{"formula": "Ti13P2S27", "sg": "R3, no. 146", "xc": "HSE06+D3", "ΔHf [eV per atom]": -1.27}
{"formula": "sodium strontium manganese oxide NaSr5Mn6O18", "sg": "P6_3, no. 173", "xc": "r²SCAN", "ΔHf [eV per atom]": -2.46}
{"formula": "ZrAu", "sg": "P4/nmm", "xc": "r²SCAN", "ΔHf [eV per atom]": -0.60}
{"formula": "KBa7Bi2SbTe3", "sg": "P2_1/m, no. 11", "xc": "r²SCAN+rVV10", "ΔHf [eV per atom]": -1.48}
{"formula": "intermetallic Re2ZnAl", "sg": "P4mm, no. 99", "xc": "r²SCAN", "ΔHf [eV per atom]": -0.15}
{"formula": "gadolinium manganese nitride Gd2MnN3", "sg": "Immm, no. 71", "xc": "r²SCAN", "ΔHf [eV per atom]": -1.39}
{"formula": "YAgF4", "sg": "Pnma", "xc": "r²SCAN", "ΔHf [eV per atom]": -3.39}
{"formula": "intermetallic Ir2TaGa", "sg": "P4/mmm, no. 123", "xc": "r²SCAN", "ΔHf [eV per atom]": -0.46}
{"formula": "intermetallic WCo2Ir", "sg": "Cmcm, no. 63", "xc": "r²SCAN", "ΔHf [eV per atom]": -0.10}
{"formula": "titanium oxide TiO2", "sg": "P4_12_12, no. 92", "xc": "r²SCAN", "ΔHf [eV per atom]": -3.13, "experiment": "TiO2 (phase not stated): formation enthalpy -3.246 eV/atom (298.15 K)"}
{"formula": "copper magnesium oxide CuMg4O5", "sg": "P2_1/m, no. 11", "xc": "r²SCAN+U", "ΔHf [eV per atom]": -2.58}
{"formula": "triclinic ZnMoO4", "xc": "r²SCAN", "ΔHf [eV per atom]": -1.98, "experiment": "formation enthalpy -1139.7 kJ/mol"}
{"formula": "HoOI", "sg": "P4/nmm", "xc": "r²SCAN", "ΔHf [eV per atom]": -3.05}
{"formula": "copper hafnium tantalum oxide Cu3Hf2Ta2O12", "sg": "Pn-3, no. 201", "xc": "r²SCAN+U", "ΔHf [eV per atom]": -2.66}
{"formula": "strontium tantalum oxide SrTa2O6", "sg": "Pnma, no. 62", "xc": "HSE06", "ΔHf [eV per atom]": -3.13}
{"formula": "orthorhombic Pt3Si", "xc": "r²SCAN", "ΔHf [eV per atom]": -0.53, "experiment": "Pt3Si (phase not stated): formation enthalpy -210.9 kJ/mol"}
{"formula": "Sr3Si2C12", "sg": "P-6m2, no. 187", "xc": "r²SCAN", "ΔHf [eV per atom]": -0.15}
{"formula": "Cu2NiSiS4", "sg": "Fmm2, no. 42", "xc": "HSE06", "ΔHf [eV per atom]": -0.63}
{"formula": "Ca5Cu6PbP6", "sg": "P-31m", "xc": "r²SCAN", "ΔHf [eV per atom]": -0.83}
{"formula": "intermetallic Zr8Co7Bi8", "sg": "F-43m, no. 216", "xc": "r²SCAN", "ΔHf [eV per atom]": -0.38}
{"formula": "cesium actinium oxide CsAcO2", "sg": "P6_3/mmc, no. 194", "xc": "r²SCAN+rVV10", "ΔHf [eV per atom]": -2.80}
{"formula": "platinum rhodium sulfide PtRh2S4", "sg": "C2/m, no. 12", "xc": "r²SCAN+rVV10", "ΔHf [eV per atom]": -0.50}
{"formula": "V2GaC MAX phase", "xc": "r²SCAN", "ΔHf [eV per atom]": -0.59}
{"formula": "tantalum palladium telluride Ta7PdTe", "sg": "P4/nmm, no. 129", "xc": "rev-vdW-DF2", "ΔHf [eV per atom]": -0.15}